Computed values

Task: estimate the GGA-PBEsol result for WNi (P4/mmm, #123).
Answer: formation energy 0.0 eV/atom

Q: What does r²SCAN give for gamma′-Fe4C (remark: doubtful)?
A: The formation energy is 0.1 eV/atom.

Task: estimate the MS2 result for 2H-AlN (remark: doubtful: it includes the strain energy of another functional's geometry).
Answer: formation energy -1.5 eV/atom
Experimentally, it has a formation enthalpy of -318 kJ/mol, or -1.648 eV/atom (hexagonal, 298 K).

Q: What does GGA-PBE give for TaWMo (P3m1, #156)?
A: The formation energy is 0.3 eV/atom.

Q: What does MACE-MPA-0 (machine-learned potential) give for AlGaS3 (R32, #155)?
A: The formation energy is -0.7 eV/atom.

Task: estimate the GGA-PBEsol result for AuAgIn (R3m, #160).
Answer: formation energy 0.0 eV/atom

Task: estimate the PBE+D3(BJ) result for Al4TeSe2S (P3m1).
Answer: formation energy -0.6 eV/atom

Q: What does SevenNet-0 (machine-learned potential) give for Li8SiGeO8 (Amm2, #38)?
A: The formation energy is -2.2 eV/atom.

Task: estimate the GGA-PBE result for Ti2TaNi2Al11 (P4mm, #99).
Answer: formation energy -0.3 eV/atom

Task: estimate the MACE-MPA-0 (machine-learned potential) result for Hf2CTa (Imm2, #44).
Answer: formation energy -0.1 eV/atom

Q: What does GGA-PBE give for LaLuTa2O8 (P2, #3)?
A: The formation energy is -3.2 eV/atom.

Task: estimate the GGA-PBE result for PdAu6CuIn2 (P3m1, #156).
Answer: formation energy -0.1 eV/atom

Q: What does PET-OMAD-S (machine-learned potential) give for a 2D form of SbBiSeTe2?
A: The formation energy is -0.2 eV/atom.

Q: What does r²SCAN give for Sc2Al3BN6 (Cm, #8) (remark: doubtful: it includes the strain energy of another functional's geometry)?
A: The formation energy is -1.4 eV/atom.

Task: estimate the MACE-MPA-0 (machine-learned potential) result for SnSe2 (P6_3/mmc, #194) (remark: doubtful: it includes the strain energy of another functional's geometry).
Answer: formation energy -0.1 eV/atom
As measured, SnSe2 (P-3m1) has a formation enthalpy of -124.7 kJ/mol (298 K).

Task: estimate the GGA-PBEsol result for GaAlAsSb (R3m, #160).
Answer: formation energy -0.2 eV/atom